compound & case & functional & remark & result \\
\hline
aqueous-phase scission of the aluminum–oxygen bond in Al(OH)F(H2O)-OAl(OH)2(H2O) (a molecular model for Al2O3) by H3PO4 & explicit solvation by 3 further H2O, 1 mol dm⁻³ etchant, mechanism in which the metal first coordinates the new ligand & LC-ωPBE-D3(BJ)/SMD//B3LYP-D4 & this method missed its lab check; the change with temperature is unreliable; the metal has fewer neighbors than in many solids, so may react far more easily than its film; the metal may hold too few waters; ωB97M-V's barriers on metals are below measured ones; forms with a further bridge, which can be much lower, were left out & log10 of the Eyring rate per bond in s⁻¹ (80 °C, 1 mol/L of etchant) 6.3; log10 of the Eyring rate per bond in s⁻¹ (160 °C, 1 mol/L of etchant) 7.7 \\
aqueous oxidation of the Ge-Si bond of GeH-Si at a corner of a ten-atom cage cut from silicon and capped with H, as on a (111) face, with Si elsewhere (a cluster model of SiGe) by H2O2 & extra explicit H2O: 3, etchant: 1 mol/L, reaction type: multistep oxidation & ωB97M-V/C-PCM//B3LYP-D4 & this method missed its lab check; the change with temperature is unreliable; ωB97M-V's barriers for Ge and SiGe are far above those from measured etch rates & log10 of the Eyring rate per bond in s⁻¹ (80 °C, 1 mol/L of etchant) -9.1 \\
oxidation by H2O2(aq) combined with F⁻ of the silicon-germanium bond in the Si(GeH3)(OH)2-GeH3 cluster used to model SiGe & multi-step oxidation pathway, 3 extra explicit waters, 1 mol L⁻¹ pre-associated etchant & LC-ωPBE-D3(BJ)/SMD//B3LYP-D4 & this method missed its lab check; the change with temperature is unreliable; ωB97M-V's barriers for Ge and SiGe are far above those from measured etch rates & log10 of the Eyring rate per bond in s⁻¹ (80 °C, 1 mol/L of preassociated etchant) -2.0 \\
SiO2 etching by aqueous HF2⁻ plus NH4⁺ (cluster Si(OSiH3)(OH)2-OSiH3, Si-O bond broken) & with 3 extra water molecules treated explicitly, 1 mol L⁻¹ preassembled etchant, via an associative pathway & ωB97M-V/C-PCM//B3LYP-D4 & this method missed its lab check; the change with temperature is unreliable & log10 of the Eyring rate per bond in s⁻¹ (80 °C, 1 mol/L of preassociated etchant) 3.0 \\
wet-etch step in which aqueous HF2⁻ breaks the Si-N bond of the SiCN cluster model Si(OH)3-NHCH3 & associative attack at 1 molar etchant, with 3 more water molecules included explicitly & DLPNO-CCSD(T)/CBS//B3LYP-D4 plus ωB97M-V/SMD solvation & this method missed its lab check; the change with temperature is unreliable; ωB97M-V's Si-N barriers are far below those from measured etch rates & log10 of the Eyring rate per bond in s⁻¹ (80 °C, 1 mol/L of etchant) 6.7 \\
aqueous Sc-O scission with H2O2 as the etching species (no O-O cleavage, Sc(OH)2(H2O)-OSc(OH)2(H2O) cluster for Sc2O3) & explicit solvation by 3 further H2O, 1 mol dm⁻³ etchant, mechanism in which the metal first coordinates the new ligand & r2SCAN-D4/SMD//B3LYP-D4 & this method missed its lab check; the change with temperature is unreliable; the metal has fewer neighbors than in many solids, so may react far more easily than its film; the metal may hold too few waters; ωB97M-V's barriers on metals are below measured ones; forms with a further bridge, which can be much lower, were left out & log10 of the Eyring rate per bond in s⁻¹ (80 °C, 1 mol/L of etchant) 6.8 \\
Al-Sb hydrolysis step in acidic wet etching of AlSb (modeled by the Al(OH)2(H2O)-SbH2 cluster) with aqueous H3O⁺ & 3 additional explicit water molecules, 1 M etchant, hydrolysis & ωB97M-V/C-PCM//B3LYP-D4 & this method missed its lab check; the change with temperature is unreliable; the metal has fewer neighbors than in many solids, so may react far more easily than its film; the metal may hold too few waters; ωB97M-V's barriers on metals are below measured ones & log10 of the Eyring rate per bond in s⁻¹ (80 °C, 1 mol/L of etchant) 6.0; log10 of the Eyring rate per bond in s⁻¹ (160 °C, 1 mol/L of etchant) 5.4 \\
rupture of the Si–O bond of SiH(SiH3)2-OH, a molecular model of silicon, by HF in aqueous medium & associative attack at 1 molar etchant, with 3 more water molecules included explicitly & PBE0-D3(BJ)/SMD//B3LYP-D4 & this method missed its lab check; the change with temperature is unreliable & log10 of the Eyring rate per bond in s⁻¹ (80 °C, 1 mol/L of etchant) 2.6 \\
silicon nitride wet-etch step in which aqueous F⁻ with NH4⁺ breaks the Si-N bond of the model cluster Si(NHSiH3)3-NH2 & with 3 extra water molecules treated explicitly, 1 mol L⁻¹ preassembled etchant, via an associative pathway & r2SCAN-D4/SMD//B3LYP-D4 & this method missed its lab check; the change with temperature is unreliable; ωB97M-V's Si-N barriers are far below those from measured etch rates & log10 of the Eyring rate per bond in s⁻¹ (80 °C, 1 mol/L of preassociated etchant) 4.6 \\
aqueous-phase scission of the gallium–antimony bond in GaCl2(H2O)-SbH2 (a molecular model for GaSb) by H3PO4 & adduct-free direct pathway, 1 M etchant, 3 added explicit waters & LC-ωPBE-D3(BJ)/SMD//B3LYP-D4 & this method missed its lab check; the change with temperature is unreliable; a lower path may exist; the metal has fewer neighbors than in many solids, so may react far more easily than its film; the metal may hold too few waters; ωB97M-V's barriers on metals are below measured ones & log10 of the Eyring rate per bond in s⁻¹ (80 °C, 1 mol/L of etchant) -3.9; log10 of the Eyring rate per bond in s⁻¹ (160 °C, 1 mol/L of etchant) -1.7 \\
wet-etch step in which aqueous F⁻ breaks the Si-C bond of the SiC or SiCO model cluster SiF3-CH(SiH3)2 & associative attack at 1 molar etchant, with 3 more water molecules included explicitly & PBE0-D3(BJ)/SMD//B3LYP-D4 & this method missed its lab check; the change with temperature is unreliable & log10 of the Eyring rate per bond in s⁻¹ (80 °C, 1 mol/L of etchant) -4.1 \\
aqueous-phase scission of the germanium–silicon bond in GeH2(SiH3)-SiH3 (a molecular model for SiGe) by H3PO4 & adduct-free direct pathway, 1 M etchant, 3 added explicit waters & ωB97M-V/C-PCM//B3LYP-D4 & this method missed its lab check; the change with temperature is unreliable; ωB97M-V's barriers for Ge and SiGe are far above those from measured etch rates & log10 of the Eyring rate per bond in s⁻¹ (80 °C, 1 mol/L of etchant) -17.4; log10 of the Eyring rate per bond in s⁻¹ (160 °C, 1 mol/L of etchant) -13.6 \\
aqueous cleavage of the B-O bond of B(OH)2-OSi(OH)3 (a cluster model of borosilicate glass) by HF with acetic acid & with 3 extra water molecules treated explicitly, 1 mol L⁻¹ preassembled etchant, via an associative pathway & ωB97M-V/C-PCM//B3LYP-D4 & this method missed its lab check; the change with temperature is unreliable & log10 of the Eyring rate per bond in s⁻¹ (80 °C, 1 mol/L of preassociated etchant) 4.4 \\
aqueous cleavage of the Si-O bond of Si(OH)3-OCH3 (a cluster model of deposited SiO2) by HF & associative attack at 1 molar etchant, with 3 more water molecules included explicitly & PBE0-D3(BJ)/SMD//B3LYP-D4 & this method missed its lab check; the change with temperature is unreliable & log10 of the Eyring rate per bond in s⁻¹ (80 °C, 1 mol/L of etchant) 1.6 \\
the aqueous cleavage of the Si-Cl bond of SiH3-Cl by HF2⁻ & 3 further explicit waters, etchant at 1 mol/L, associative path & LC-ωPBE-D3(BJ)/SMD//B3LYP-D4 & this method missed its lab check; the change with temperature is unreliable; rough, as its top isn't a saddle & log10 of the Eyring rate per bond in s⁻¹ (80 °C, 1 mol/L of etchant) 8.0 \\
the aqueous cleavage of the Si-C bond of Si(OSiH3)(OH)2-CH3 (a cluster model of a low-k organosilicate) by water & 3 further explicit waters, in pure water, associative path & r2SCAN-D4/SMD//B3LYP-D4 & this method missed its lab check; the change with temperature is unreliable; a lower path may exist & log10 of the Eyring rate per bond in s⁻¹ (80 °C, in pure water) -15.3; log10 of the Eyring rate per bond in s⁻¹ (160 °C, in pure water) -11.8 \\
the aqueous oxidation of the Ge-H bond of Ge(SiH3)3-H (a cluster model of SiGe) by peracetic acid & 3 further explicit waters, etchant at 1 mol/L, one-step oxidation & LC-ωPBE-D3(BJ)/SMD//B3LYP-D4 & this method missed its lab check; the change with temperature is unreliable; B3LYP-D4 and ωB97M-V disagree, so the saddle may be misplaced; ωB97M-V's barriers for Ge and SiGe are far above those from measured etch rates & log10 of the Eyring rate per bond in s⁻¹ (80 °C, 1 mol/L of etchant) -10.0 \\
Si-O hydrolysis step in acidic wet etching of SiO2 (modeled by the SiF3-OSi(OSiH3)3 cluster) with aqueous H3O⁺ & associative attack at 1 molar etchant, with 3 more water molecules included explicitly & ωB97M-V/C-PCM//B3LYP-D4 & this method missed its lab check; the change with temperature is unreliable; probably too high, as the hydronium must stay beside the bond & log10 of the Eyring rate per bond in s⁻¹ (80 °C, 1 mol/L of etchant) -2.3; log10 of the Eyring rate per bond in s⁻¹ (160 °C, 1 mol/L of etchant) -1.7 \\
rupture of the Si–O bond in the SiF2-O moiety of the SiF2O(SiH2O) ring (a cluster mimicking strained SiO2) by HF in aqueous medium & associative attack at 1 molar etchant, with 3 more water molecules included explicitly & PBE0-D3(BJ)/SMD//B3LYP-D4 & this method missed its lab check; the change with temperature is unreliable; rough, as its top isn't a saddle & log10 of the Eyring rate per bond in s⁻¹ (80 °C, 1 mol/L of etchant) 6.2 \\
OH⁻-induced Si–Si bond breaking in water at a SiF-Si vertex of the H-passivated Si10 cage mimicking Si(111) & associative attack at 1 molar etchant, with 3 more water molecules included explicitly & ωB97M-V/C-PCM//B3LYP-D4 & this method missed its lab check; the change with temperature is unreliable & log10 of the Eyring rate per bond in s⁻¹ (80 °C, 1 mol/L of etchant) 3.8 \\
aqueous cleavage of the Si-Si bond of SiF-Si under the dimer of a nine-atom cage cut from Si(100) and capped with H (a cluster model of silicon) by F⁻ & associative attack at 1 molar etchant, with 3 more water molecules included explicitly & ωB97M-V/C-PCM//B3LYP-D4 & this method missed its lab check; the change with temperature is unreliable; rough, as its top isn't a saddle & log10 of the Eyring rate per bond in s⁻¹ (80 °C, 1 mol/L of etchant) 2.7 \\
H3PO4-assisted SiH(OH)2-NHSiH3 + H2O reaction (aqueous Si–N cleavage, silicon nitride cluster model) & associative attack at 1 molar etchant, with 3 more water molecules included explicitly & LC-ωPBE-D3(BJ)/SMD//B3LYP-D4 & this method missed its lab check; the change with temperature is unreliable; ωB97M-V's Si-N barriers are far below those from measured etch rates & log10 of the Eyring rate per bond in s⁻¹ (80 °C, 1 mol/L of etchant) 4.4; log10 of the Eyring rate per bond in s⁻¹ (160 °C, 1 mol/L of etchant) 4.0 \\
aqueous cleavage of the Si-N bond of Si(NH2)2-NH in the ring Si(NH2)2NH(SiH2NH) (a cluster model of silicon nitride) by water & in neat water with 3 additional explicit waters, associative route & PBE0-D3(BJ)/SMD//B3LYP-D4 & this method missed its lab check; the change with temperature is unreliable; ωB97M-V's Si-N barriers are far below those from measured etch rates & log10 of the Eyring rate per bond in s⁻¹ (80 °C, in pure water) 1.7; log10 of the Eyring rate per bond in s⁻¹ (160 °C, in pure water) 2.2 \\
Si(NH2)2(OH)-NHSiH3 + NH3 reaction in water (Si–N bond breaking, silicon nitride cluster model) & associative attack at 1 molar etchant, with 3 more water molecules included explicitly & PBE0-D3(BJ)/SMD//B3LYP-D4 & this method missed its lab check; the change with temperature is unreliable; ωB97M-V's Si-N barriers are far below those from measured etch rates & log10 of the Eyring rate per bond in s⁻¹ (80 °C, 1 mol/L of etchant) -1.2 \\
aqueous cleavage of the Si-C bond of Si(OH)3-CH2NH2 (a cluster model of a low-k film, as made or after a plasma) by OH⁻ & associative attack at 1 molar etchant, with 3 more water molecules included explicitly & ωB97M-V/C-PCM//B3LYP-D4 & this method missed its lab check; the change with temperature is unreliable & log10 of the Eyring rate per bond in s⁻¹ (80 °C, 1 mol/L of etchant) -2.4 \\
F⁻-assisted hydrolysis of the Si–N bond in the silicon nitride cluster model Si(NHSiH3)2(OH)-NHSiH3 in aqueous solution & associative attack at 1 molar etchant, with 3 more water molecules included explicitly & r2SCAN-D4/SMD//B3LYP-D4 & this method missed its lab check; the change with temperature is unreliable; ωB97M-V's Si-N barriers are far below those from measured etch rates & log10 of the Eyring rate per bond in s⁻¹ (80 °C, 1 mol/L of etchant) -1.6 \\
the aqueous oxidation of the Ge-Ge bond of Ge(GeH3)2(OH)-GeH3 (a cluster model of germanium) by HO2⁻ & 3 further explicit waters, etchant at 1 mol/L, one-step oxidation & LC-ωPBE-D3(BJ)/SMD//B3LYP-D4 & this method missed its lab check; the change with temperature is unreliable; ωB97M-V's barriers for Ge and SiGe are far above those from measured etch rates & log10 of the Eyring rate per bond in s⁻¹ (80 °C, 1 mol/L of etchant) -4.3 \\
the aqueous cleavage of the Si-Cl bond of Si(OSiH3)2(OH)-Cl (a cluster model of SiO2 with leftover Cl) by acid hydrolysis with H3O⁺ & 3 further explicit waters, etchant at 1 mol/L, associative path & PBE0-D3(BJ)/SMD//B3LYP-D4 & this method missed its lab check; the change with temperature is unreliable; probably too high, as the hydronium must stay beside the bond & log10 of the Eyring rate per bond in s⁻¹ (80 °C, 1 mol/L of etchant) 0.7; log10 of the Eyring rate per bond in s⁻¹ (160 °C, 1 mol/L of etchant) 0.9 \\
the aqueous oxidation of the Ge-Ge bond of Ge(OH)3-GeH3 (a cluster model of germanium) by peracetic acid & 3 further explicit waters, etchant at 1 mol/L, multistep oxidation & ωB97M-V/C-PCM//B3LYP-D4 & this method missed its lab check; the change with temperature is unreliable; ωB97M-V's barriers for Ge and SiGe are far above those from measured etch rates & log10 of the Eyring rate per bond in s⁻¹ (80 °C, 1 mol/L of etchant) -7.8 \\
the aqueous cleavage of the In-O bond of In(OH)2(H2O)-OZn(OH)(H2O)2 (a cluster model of an oxide of In, Ga, Zn or Sn, such as IGZO or ITO) by HF2⁻ & 3 further explicit waters, etchant at 1 mol/L, a path on which the metal first binds the new group & r2SCAN-D4/SMD//B3LYP-D4 & this method missed its lab check; the change with temperature is unreliable; the metal has fewer neighbors than in many solids, so may react far more easily than its film; the metal may hold too few waters; ωB97M-V's barriers on metals are below measured ones; forms with a further bridge, which can be much lower, were left out & log10 of the Eyring rate per bond in s⁻¹ (80 °C, 1 mol/L of etchant) 8.0 \\
aqueous cleavage of the Si-O bond of SiF3-OH by OH⁻ & associative attack at 1 molar etchant, with 3 more water molecules included explicitly & LC-ωPBE-D3(BJ)/SMD//B3LYP-D4 & this method missed its lab check; the change with temperature is unreliable & log10 of the Eyring rate per bond in s⁻¹ (80 °C, 1 mol/L of etchant) 3.7 \\
Si–F bond cleavage in Si(OH)3-F by H3PO4 in aqueous solution & associative attack at 1 molar etchant, with 3 more water molecules included explicitly & PBE0-D3(BJ)/SMD//B3LYP-D4 & this method missed its lab check; the change with temperature is unreliable & log10 of the Eyring rate per bond in s⁻¹ (80 °C, 1 mol/L of etchant) 1.5; log10 of the Eyring rate per bond in s⁻¹ (160 °C, 1 mol/L of etchant) 1.4 \\